| compound | space group | method | formation energy [eV/atom] |
|---|---|---|---|
| Li2CdI4 | Cmmm | PET-OMAD-S+D3(BJ) (machine-learned potential) | -1.24 |